Task: estimate the r2SCAN+U result for MgInVO4 in P41.
Answer: net magnetization 0.29 Bohr magnetons per atom